formula; symmetry; case; functional; result
CdSn5O6; Cm; +1.5% axial strain in the [100] direction; PBE+D3(BJ); V/N 17.5 A^3/atom
MnFe2Pt3Ni6; Pmm2; +4.5% [001]/[100] shear strain; DFT-PBE; "electronic DOS in a window of about ±0.4 eV centered on the Fermi energy 0.849 states/eV per atom; electron spin polarization in an energy window around EF -32.79 %; maximum local spin moment 3.432 μ_B"
PdPtSe2; R3m; constrained to the PdPtTe2 lattice; r2SCAN+rVV10; "electronic DOS in a window of about ±0.2 eV centered on the Fermi energy 0.594 states/eV per atom; Fermi velocity averaged over the Fermi surface 5.287 10⁵ m/s"
AgCu4NiSn2; Amm2; +1% biaxial strain in the (100) plane, other dimensions held; MACE-MPA-0 (machine-learned potential); "strain energy per atom 1.931 meV/atom; direction-averaged in-plane stress σip (positive for tension) 1.980 GPa"
Mo9PtNiCu; P4mm; -; DFT-r2SCAN; electronic DOS in a window of about ±0.4 eV centered on the Fermi energy 0.706 states/eV per atom
CaCdIn10; P6/mmm; -; PET-OMAD-S (machine-learned potential); V/N 27.9 A^3/atom
GeC7; P-43m; -; HSEsol; computed VBM–CBM gap 3.35 eV
MnCoAs; P4/nmm; -1% biaxial strain in the (001) plane; DFT-PBEsol; strain perpendicular to the (001) plane 0.636 %